We ran PET-OMAD-S (machine-learned potential) on auricupride (AuCu3) and found that its shear modulus (Hill average) is 48.43 GPa, its Young's modulus (Hill average) is 131.3 GPa, its elastic constant C11 is 191.4 GPa, its elastic constant C12 is 131.0 GPa, its elastic constant C44 is 66.40 GPa and its Poisson's ratio (Hill average) is 0.355. Experimentally, AuCu3 (Pm-3m) has a C11 of 190.7 GPa (fcc, single crystal, ordered), a C12 of 138.3 GPa (fcc, single crystal, ordered) and a C44 of 66.3 GPa (fcc, single crystal, ordered). Experimentally, AuCu3 (fcc, Fm-3m) has a Young's modulus of 114.74 GPa (polycrystal).